At the HSE06 on r2SCAN geometries level, an O atom (bonded to 2 In and 2 Ga; 3.92 Å from the defect) at interstitial H (charge -1; as a hydroxyl; nearest metals Ga at 2.4 Å, In at 2.5 Å, In at 2.8 Å, Ga at 2.9 Å and Ga at 3.0 Å) in amorphous In-Ga oxide (In:Ga = 1:2) (remark: such values missed their lab check; a learned potential made the glass; it may ionize in a larger cell; metals trap two of the electrons, and in HSE06 such forms are almost never as stable as charge +1) shows a C_Q(¹⁷O) of -3.02 MHz.

At the r2SCAN+rVV10 level, originally adsorbate-free amorphous InGaZnO4 following an uptake of 12.0 HBr per nm² (A = 1.16 nm² per surface cell) (remark: a rebuilt layer, which a real surface needn't reach; one patch of a glass that a learned potential made) shows an Ev of the slab's upper half relative to E_vac of -7.37 eV and a local LUMO energy in the slab's upper half (vacuum level as zero) of -4.97 eV.

According to LAK on r2SCAN geometries, an O atom (bonded to 2 In and 1 Ga; 2.93 Å from the defect) at an O vacancy holding two H (charge 0; as two H on metals; the missing O was bonded to 3 In; nearest metals In at 1.7 Å, In at 2.3 Å, In at 2.3 Å, In at 3.1 Å and In at 3.6 Å) in amorphous In-Ga-Zn oxide (In:Ga:Zn = 10:1:1) (remark: such values missed their lab check; a learned potential made the glass) has a C_Q(¹⁷O) of 4.33 MHz.

According to harmonic transition-state theory on r2SCAN+rVV10//rev-vdW-DF2, CH3C(O)2CC(CH)O(a) → CH3C(O)O(a) + CHC(C)O(a) on the ruthenium (10-15) surface (remark: the same calculation in rev-vdW-DF2 missed its lab check on barriers) has a lg(k_fwd/s⁻¹) at 200 °C of 6.2, a lg(k_fwd/s⁻¹) at 300 °C of 7.5, a lg(k_fwd/s⁻¹) at 400 °C of 8.4 and a log10(k_rev/s⁻¹) at 300 °C, per site at unit coverages of -3.9.

At the r2SCAN + dilute-defect thermodynamics level, Os2Al3 (space group I4/mmm) (0.2 atomic percent excess osmium) (remark: this method missed its lab check on diffusion in compounds; a lower path may exist; uses lower magnetic states in which it wasn't relaxed) shows a total effective activation energy (vacancy formation plus migration) for diffusion perpendicular to the c axis by Os vacancies at 300 °C of 5.19 eV, an in-plane (⟂ c) effective diffusion activation energy at 300 °C, divacancy mechanism, including formation and migration terms of 5.39 eV and an Ea,eff(Os_i, basal, 300 °C), formation + migration of 6.57 eV.

According to PBE0-D3(BJ)//ωB97X-D3(BJ), the gas-phase dissociative ionization e⁻ + BH2(NMe3) → BH2 + NMe3⁺ + 2 e⁻ (remark: not checked against measurements) has a minimum energy thermochemically required for the reaction at 0 K of 9.31 eV.

At the r2SCAN+rVV10 on rescaled r2SCAN geometries level, a carbon interstitial defect in TiSi (space group Pnma) (most stable site, C taken from diamond) (remark: not checked against measurements) shows a dissolution energy neglecting zero-point vibrations of 1.66 eV.

According to HSE06 (relaxed in HSE06), the N-for-O substitution in amorphous In-Ga oxide with 3 In to every 1 Ga (site: O, original coordination: 2 Ga (1.89, 1.98 Å) + 2 In (2.15, 2.45 Å), Fermi level: CBM, reference states: ½N2 and ½O2) (remark: a learned potential made the glass; not checked against measurements, and a related check on crystals missed; one site in one model) has an E_f (q = +1) of 4.71 eV, an E_f (q = 0) of 4.77 eV and an E_f (q = -1) of 4.03 eV.

According to B2GP-PLYP-D3(BJ)//ωB97X-D3(BJ), the gas-phase dissociative electron attachment e⁻ + SiMe3(nBu) → SiMe2(nBu)⁻ + CH3 (remark: not checked against measurements) has a minimum energy thermochemically required for the reaction at 0 K of 3.01 eV.

According to rev-vdW-DF2, atomic O on the Si-terminated tetragonal MoSi2(112) surface (the most weakly bound atom of an adsorbed layer of 4.8 O atoms/nm² (4 per cell), with the others left on the surface, most stable site) has a maximum host-atom displacement induced by all O atoms in the cell of 0.41 angstrom and an energy needed to deform the host lattice to accommodate all O atoms in the cell of 1.50 eV.

According to RPBE//rev-vdW-DF2, CH3CHCH on the Co/Si-terminated (110) surface of CoSi2 (remark: the same calculation in rev-vdW-DF2 missed its lab check) has an E_f (vs. CH4(g), H2(g)) of 2.85 eV.

At the scalar-relativistic r2SCAN level, an isolated pair of neutral Ne and Cs atoms (lowest electronic state found, classical scattering by the repulsive part of the potential, Ne striking Cs at rest, by laboratory energy) (remark: not checked against measurements; the basis may hold a barely bound electron too tightly) shows a nuclear stopping cross section per target atom at a projectile energy of 3456 eV of 393 eV Å².